When a (100)-oriented Hf$_6$MoAl surface (I4/mmm) (film 6.8 angstroms in thickness) is calculated with hybrid DFT (HSE06), the DOS within ~0.2 eV of E$_F$ is 0.740 states/eV per atom.